a free-standing (001) film of 12 cation layers cut from polar orthorhombic (Pca21) Hf0.5Zr0.5O2, polar axis c, Hf and Zr in alternate planes, 1×2 cell, with 1 × (O²⁻ added on the positive face and O²⁻ taken off on the negative face) per 53 Å² cell | r2SCAN+rVV10 (remark: not checked against measurements) | polar displacement in the middle of the film as a fraction of the bulk value, along the bulk displacement direction 108 % | abs. IP polar displacement, cations vs. anions, film center 0.003 Å | polar shift of the cation sublattice against the anion sublattice at the slab center, toward the positive face 0.314 Å